Crystal & Symmetry & Case & Functional & Mean radial displacement of the defect's first coordination shell (positive outward) [Å] & Maximum host-atom displacement [Å] \\
\hline
CoSb3 & Im-3 & neutral Co vacancy, 32-atom cell & r2SCAN meta-GGA & -0.017 & 0.060 \\
MnPd & P4/mmm & neutral Pd vacancy defect ($\mathrm{Vac_{Pd}}$), 32-atom host supercell & DFT (PBEsol) & -0.039 & 0.046 \\
BaSrTi2O6 & P4mm & neutral O vacancy (site 3 of 4), 30-atom cell & DFT (PBEsol) & 0.143 & 0.177 \\
SnPtSSe$_3$ & Pm & neutral S vacancy defect ($\mathrm{Vac_{S}}$) (next to 2 Pt and 1 Sn), 24-atom host supercell & rev-vdW-DF2 & 0.086 & 0.246 \\
Ca$_6$O$_4$SeS & P$\bar{3}$m1 & neutral O vacancy defect ($\mathrm{Vac_{O}}$) (site 2 of 2), 36-atom host supercell & DFT (PBEsol) & 0.103 & 0.104 \\
WMoS$_2$Se$_2$ & P$\bar{6}$m2 & neutral Mo vacancy defect ($\mathrm{Vac_{Mo}}$), biaxially strained by -1.5% in the (0001) plane (ordered-cell indices), supercell of 24 atoms & PBE+D3(BJ) & -0.101 & 0.104 \\
alpha-cristobalite SiO$_2$ & P4$_1$2$_1$2 & neutral Si vacancy defect ($\mathrm{Vac_{Si}}$), 24-atom host supercell & DFT (PBE) & -0.175 & 0.500 \\
Ga2AsSb & R3m & neutral Sb-on-Ga antisite (next to 4 As), 32-atom cell & DFT (PBEsol) & 0.198 & 0.273 \\
ordered ZnS$_{0.5}$Se$_{0.5}$ & P$\bar{4}$m2 & neutral Zn vacancy defect ($\mathrm{Vac_{Zn}}$), 32-atom host supercell & DFT (PBEsol) & -0.125 & 0.211 \\
ordered Ge$_{1.5}$Si$_{1.5}$N$_4$ & Imm2 & neutral N vacancy defect ($\mathrm{Vac_{N}}$) (site 2 of 4), 28-atom host supercell & DFT (PBE) & -0.014 & 0.196 \\
Fe12Pt3Pd & I4/mmm & neutral Pt vacancy (site 2 of 2), 32-atom cell & DFT (PBEsol) & -0.069 & 0.078 \\
TiTaCN & R3m & neutral N vacancy defect ($\mathrm{Vac_{N}}$), 28-atom host supercell & DFT (PBE) & 0.053 & 0.087 \\